Computed values

Crystal  Symmetry  Case  Functional  Result  experiment
CaO3  Aea2  -  r2SCAN+U+rVV10  net magnetic moment μ 0.00 μB/atom  -
triclinic Mn$_{2}$HgCuO$_{6}$  P-1  -  r2SCAN+U  volume per atom 10.8 Å^3/atom  -
spinel Cr$_{2}$CuSe$_{4}$  -  -  r2SCAN, with independent particles  193 nm k value of the film 1.41; real part of the film's complex refractive index at 193 nm 1.73  -
tetragonal Ni$_{8}$Si  I4/mmm  -  r2SCAN meta-GGA  volume per atom 10.4 Å^3/atom  -
monoclinic ordered Sn$_{0.5}$Ge$_{0.5}$O$_{2}$  P2/c  -  BSE on r2SCAN  X-ray linear dichroism (XLD) at the oxygen K edge 1.61 Mb; E$_{CBM}$ − E$_{peak}$ for the first O K-edge XANES peak (BSE) -1.7 eV  -
tetragonal Ir$_{2}$YB$_{2}$C  I4/mmm  -  r2SCAN meta-GGA  volume per atom 12.5 Å^3/atom  -
hexagonal zinc selenide  P6$_{2}$22  (10-10) face  r2SCAN+rVV10  γ$_{surf}$ 0.51 J/m²  ZnSe (F-43m): surface energy = 0.6 J/m² ((110) face, fracture energy, fracture experiments)
Ca2Bi10O17  P1  -  HSE06 hybrid DFT  calculated direct band gap 3.51 eV; calculated band gap in the presence of spin-orbit coupling 3.26 eV  -
hexagonal CoMnGe  P6$_{3}$mc  -  r2SCAN+DMFT at 600 K with a fixed double counting  relative change in resistivity for a tenfold reduction in the assumed scattering rate 10 %; DMFT power factor in the paramagnetic state at 600 K 2.4 μW/(cm K²); paramagnetic-state electron thermal conductivity at 600 K from dynamical mean-field theory 9.3 W/m·K  -
rhombohedral barium phosphate  R-3m  -  r2SCAN meta-GGA  G 37 GPa; elastic modulus 97 GPa  -
tetragonal Bi$_{2}$NiSc$_{4}$  I4/mcm  (4 1 1) face, nonmagnetic calculation  r2SCAN meta-GGA  work function 3.65 eV  -
Ba2(CN2)F2  Cmce  temperature: 900, bands: hse06, carriers: holes, doping: 19  strained cells' levels (r2SCAN, without spin-orbit coupling)  DP constant for holes 2.4 eV  -